hydroxylated (-111) face of monoclinic-phase HfO2 bearing 2.3 terminal and 2.3 bridging OH groups per square nanometer, Hf atom (in Br2HHfO; bonded to O and 2 Br, and to 3 O of the surface) of the adsorbed product of the step O-HfBr3* + H2O → O-HfBr2(OH)* + HBr (earlier: HfBr4 binds at O-H and loses Br as HBr), surface concentration Γ = 0.76 nm⁻² / PBEsol ΔSCF on r²SCAN+rVV10 geometries (remark: its lab check passed, but had no case like this; its calibration, in a metal, may not carry over; the product may have lower forms; less sure for a transition metal in a compound) / core-level Hf 4f7/2 binding energy (from the vacuum level of the adsorbate-free surface, calibrated to one measured line): 21.39 eV